First-principles data

1. (010) monoclinic PtSbAs surface (P2_1/c), 9.4 Å thick film: BEEF-vdW work function 4.99 eV
2. (110) orthorhombic WSnS3Se surface (Imm2), 10.2 Å thick film: DFT (PBEsol) work function 5.41 eV
3. (010) orthorhombic Pd5Sn surface (Cmmm), 11.4 Å thick film: DFT (PBEsol) work function 5.02 eV
4. trigonal InGaSeTe (P3m1): PET-MAD-S 1.6+D3(BJ) (machine-learned potential) lowest optical phonon frequency at Γ (imaginary shown as negative) 42.83 cm⁻¹